At the TASK on r2SCAN geometries level, Si (Fd-3m) with Al on 1.56% of the Si sites (7.7×10²⁰ cm⁻³) (periodic array of neutral dopants, at the undoped r2SCAN lattice, no spin-orbit coupling) (remark: not checked against measurements) shows a root-mean-square matrix element for hole scattering by dopants, multiplied by the cell volume, at wavevector transfer 0.58 Å⁻¹ and 0.29 eV from the band edge of 82 eV Å³.